Computed values

According to HSEsol, Cr1 F5 Mg1 (C2/c, monoclinic) (lattice fixed to that of MnCrF5) has a maximum local spin moment of 2.864 μB.
At the HSE06+BSE level, In2 Mo1 O6 (I-42m, tetragonal) shows a binding energy of the lowest zero-momentum exciton of 0.518 eV, an energy of the lowest optically active exciton of 3.444 eV and a refractive index at λ = 589 nm from the Bethe–Salpeter equation of 2.163.